DFT results

[r²SCAN] triclinic Ba2Bi5KO12 [P1, #1]: calculated density = 7.83 g/cm³, E_compound − E_competing phases = 31 meV atom⁻¹, energy of cohesion = 4.14 eV/atom
[r2SCAN+rVV10] tetragonal BrI4Pb2Rb [I4/mcm, #140], (001) facet (remark: about 0.9 eV more on a face of like energy; the crystal distorts in a learned potential): IE (semilocal DFT) = 5.25 eV, electron affinity (semilocal DFT) = 2.57 eV
[derived from HSE06, and from the study of doping limits (r2SCAN+rVV10, against HSE06's band edges)] orthorhombic MgS2SeSi [Cmc2_1, #36]: energy difference between the n-type and p-type doping limits = 2.29 eV
[r2SCAN+rVV10] trigonal C4FSi4 [P-3m1, #164]: V/N = 11 Å³ per atom
[r²SCAN] cubic NiPt7 [Fm-3m, #225], (111) facet (remark: on the NiPt3 side of (111), O next to Ni, H to Pt): r2SCAN H2O* dissociation barrier = 1.01 eV, ΔE‡_diss from H2O(g) (r²SCAN) = 0.29 eV, transition-state energy ETS for dissociative adsorption of H2O (r²SCAN) = 0.29 eV
[r2SCAN+U] CuCoAl2O6 [R3], (10-14) surface: surface energy γ = 1.6 J m⁻²
[r²SCAN] orthorhombic Al2Co6CrFe14Mn [Pmm2, #25]: V/N = 12 Å³ per atom
[r2SCAN+rVV10] monoclinic ordered SnSe0.5S0.5 [P2_1/m, #11]: heat of formation = -0.5 eV/atom
[HSE06] orthorhombic MgO5Te2 [Pbcn, #60]: theoretical E_gap = 3.4 eV
[r²SCAN] orthorhombic LaInO3 [Pnma] (remark: without LO-TO splitting): highest Γ-point phonon frequency = 611 cm-1
[r2SCAN+rVV10] tetragonal INdO [P4/nmm, #129], (001) facet: adsorption energy of H2O calculated with this run's functional = -0.23 eV
[r²SCAN] hexagonal La4Ni17Ru3 [P-62m, #189], (0001) facet: surface energy γ = 2.0 J m⁻²